{"formula": "N vacancy with added 2 F near the interface of pseudomorphic Al0.25Ga0.75N on GaN(0001)", "case": "distance from interface 1 1.6 Å, within GaN, (0001) Ga-face in contact with Al0.25Ga0.75N", "xc": "HISS", "remark": "one site in one model; shallow levels aren't counted", "stable charge from the valence band maximum to the conduction band minimum of GaN [e]": 1}
{"formula": "V_O near the HfO2/GaN(0001) interface", "case": "GaN(000-1)/a-HfO2, N face, interface 2, 3.5 Å into a-HfO2, site coordinated by 4 Hf", "xc": "DFT (r2SCAN)", "remark": "one site in one model; shallow levels aren't counted; includes a wider rearrangement of the stack; a nearby site is lower; a lower state of another sort isn't counted; a lower structure may be missing", "stable charge from the valence band maximum to the conduction band minimum of GaN [e]": 2}
{"formula": "H-decorated N dangling bond with two Si neighbours near the interface of Si3N4 on the polar surfaces of GaN", "case": "amorphous Si3N4 on GaN(0001) (Ga face), interface no. 1, 5.4 Å from the interface into the Si3N4", "xc": "DFT (r2SCAN)", "remark": "one site in one model; shallow levels aren't counted; a lower structure may be missing; a form with H as a separate proton is probably lower", "stable charge from the valence band maximum to the conduction band minimum of GaN [e]": 0.00}
{"formula": "an O vacancy with added F near the interface of Al2O3 on GaN(0001)", "case": "2.7 Å into the amorphous Al2O3 from interface 1, the Ga face, (0001), of GaN against Al2O3", "xc": "HISS", "remark": "one site in one model; shallow levels aren't counted", "stable charge from the valence band maximum to the conduction band minimum of GaN [e]": 1}